Simulation summary

Compound, Space group, Case, Method, Result, lab value
Sc2Ir5NiB2, P4/mbm, -, GGA-PBE, a-axis length 9.378 angstrom; c-axis length 3.026 angstrom, "a = 9.221, c = 3.095 Å (298 K)"
TaSbO5, Cmcm, at 3 GPa, GGA-PBE, a-axis length 7.444 angstrom; cell length b 9.093 angstrom; c-axis length 7.458 angstrom; D_calc 5.035 g cm⁻³; average nearest-neighbor distance 1.892 angstrom; shortest Sb nearest-neighbour distance 1.869 angstrom, -
VAsBr, Cmmm, at 1 GPa, GGA-PBEsol, a-axis length 8.551 angstrom; cell length b 8.898 angstrom; c-axis length 3.220 angstrom; D_calc 5.579 g cm⁻³; average nearest-neighbor distance 2.433 angstrom; shortest Br nearest-neighbour distance 2.460 angstrom, -
BaSrTi2O6, R3m, -0.75% biaxial strain in the (0001) plane, GGA-PBEsol, a-axis length 5.543 angstrom; c-axis length 13.76 angstrom; D_calc 5.670 g cm⁻³; average nearest-neighbor distance 2.066 angstrom; shortest Ba nearest-neighbour distance 2.752 angstrom; first-shell Ba bond distance (max.) 2.841 angstrom, -
Cd2SSe, P4/mmm, -, GGA-PBEsol, a-axis length 3.905 angstrom; c-axis length 5.529 angstrom; D_calc 6.613 g cm⁻³; average nearest-neighbor distance 2.762 angstrom; shortest Cd nearest-neighbour distance 2.762 angstrom; first-shell Cd bond distance (max.) 2.765 angstrom, -
CSi5, Imm2, at 2 GPa, GGA-PBEsol, a-axis length 3.517 angstrom; cell length b 10.77 angstrom; c-axis length 5.067 angstrom; D_calc 2.638 g cm⁻³; average nearest-neighbor distance 2.050 angstrom; mean distance between the carbon site and the 4 closest atoms 1.955 angstrom, -
Mn2FeO3, P2/m, -1.5% biaxial strain in the (001) plane, GGA-PBE, a-axis length 5.293 angstrom; cell length b 3.059 angstrom; c-axis length 7.692 angstrom; D_calc 5.700 g cm⁻³; average nearest-neighbor distance 2.165 angstrom; shortest Mn nearest-neighbour distance 2.142 angstrom, -
TaNb2N3, P-6m2, +0.75% biaxial strain in the (0001) plane, GGA-PBEsol, a-axis length 2.953 angstrom; c-axis length 8.564 angstrom; D_calc 10.49 g cm⁻³; average nearest-neighbor distance 2.221 angstrom; shortest Ta nearest-neighbour distance 2.220 angstrom; first-shell Ta bond distance (max.) 2.220 angstrom, -
CoSnS3, R3c, spins ferromagnetic, GGA-PBE, a-axis length 6.222 angstrom; c-axis length 16.43 angstrom; D_calc 4.952 g cm⁻³; average nearest-neighbor distance 2.364 angstrom, -
NaLaHf2O6, I-42m, +1% uniaxial strain along [001], GGA-PBEsol, a-axis length 5.618 angstrom; c-axis length 8.319 angstrom; D_calc 7.779 g cm⁻³; average nearest-neighbor distance 2.160 angstrom; shortest O nearest-neighbour distance 2.059 angstrom; first-shell O bond distance (max.) 2.080 angstrom, -
Pt2Co2SiGe3, Pm, -, GGA-PBEsol, a-axis length 5.331 angstrom; cell length b 3.513 angstrom; c-axis length 6.013 angstrom; D_calc 11.12 g cm⁻³; average nearest-neighbor distance 2.345 angstrom; β (conventional cell) 90.54 degrees, -
Lu3ScCo2, Fd-3m, -, GGA-PBE, a-axis length 12.42 angstrom, -